Calculated properties

We ran r²SCAN+rVV10 on BaHgBr₄ in I4₁/a and found that its mean electron effective mass is 0.46 electron masses. When Mn7Si3O14 in P21 is calculated with r²SCAN+U, the mean electron effective mass is 42.00 electron masses. When Ca₂H₃Cl in P3̄m1 is calculated with r²SCAN, the mean electron effective mass is 0.64 electron masses. We ran r²SCAN on Cs3Na(O2)4 in I-42m and found that its mean electron effective mass is 15.00 electron masses. When KFePd₃O₈ in Cm is calculated with r²SCAN, the mean electron effective mass is 4.80 electron masses. When HgFeHF6 in P1 is calculated with r²SCAN+U, the mean electron effective mass is 0.89 electron masses. When MgSnSiO₅ in C2/c is calculated with r²SCAN, the mean electron effective mass is 0.39 electron masses. We ran r²SCAN+rVV10 on Cs₂LiGeBr₅ in Cmc2₁ and found that its mean electron effective mass is 0.79 electron masses. When BaSrCa₂Cl₈ in P2/m is calculated with r²SCAN+rVV10, the mean electron effective mass is 0.67 electron masses. When Rb₂Hg₂PdCl₈ in C2/m is calculated with r²SCAN+rVV10, the mean electron effective mass is 2.60 electron masses. We ran r²SCAN on KEu(SeO4)2 in P-1 and found that its mean electron effective mass is 25.00 electron masses. We ran r²SCAN on Na₂BeO₂ (sodium beryllate) in P2₁/c and found that its mean electron effective mass is 0.51 electron masses. We ran r²SCAN+U+rVV10 on NiBrCl₂ in P1̄ and found that its mean electron effective mass is 0.98 electron masses. When YSbTe in Pnma is calculated with r²SCAN+rVV10, the mean electron effective mass is 0.46 electron masses. When TaWSe₄ in Pm is calculated with r²SCAN+rVV10, the mean electron effective mass is 0.40 electron masses. We ran r²SCAN on LiCmTi₂O₆ in Pmc2₁ and found that its mean electron effective mass is 3.80 electron masses. We ran r²SCAN on K4B10O15(OH)4 in C2/c and found that its mean electron effective mass is 0.63 electron masses. When PrNdO₂(CN₂) in P3m1 is calculated with r²SCAN, the mean electron effective mass is 1.10 electron masses. When Mg₂RuH₄ in Cmcm is calculated with r²SCAN, the mean electron effective mass is 0.83 electron masses. We ran r²SCAN+rVV10 on Rb₂ZnTe₂ in Ibam and found that its mean electron effective mass is 1.00 electron masses. When Mg(NH3)2Br2 in Pnma is calculated with r²SCAN+rVV10, the mean electron effective mass is 0.36 electron masses. We ran r²SCAN on Cd5(AsO4)3Cl in P63/m and found that its mean electron effective mass is 0.29 electron masses. We ran r²SCAN+rVV10 on LiAuGa₂Te₄ in I4̄ and found that its mean electron effective mass is 0.13 electron masses. We ran r²SCAN+U+rVV10 on C₁₂H₁₈Mn₃N₄O₁₈ in P1̄ and found that its mean electron effective mass is 7.10 electron masses. We ran r²SCAN+rVV10 on C₁₄H₁₁NO₂ in P1̄ and found that its mean electron effective mass is 1.60 electron masses. We ran r²SCAN on SrZrN2 in I-42d and found that its mean electron effective mass is 0.56 electron masses. We ran r²SCAN+rVV10 on NaAlPo2 in I4/mcm and found that its mean electron effective mass is 0.27 electron masses. We ran r²SCAN on Ba₃Ga₂ZrO₈ in P3̄m1 and found that its mean electron effective mass is 0.81 electron masses. We ran r²SCAN on Ag2MgF8 in P21/c and found that its mean electron effective mass is 1.90 electron masses. When C₁₃H₁₅FN₂O₃ in P1̄ is calculated with r²SCAN+rVV10, the mean electron effective mass is 26.00 electron masses. We ran r²SCAN on CsRb2Al3F12 in R-3m and found that its mean electron effective mass is 0.53 electron masses. We ran r²SCAN on Bi3AlO6 in Cmc21 and found that its mean electron effective mass is 0.81 electron masses.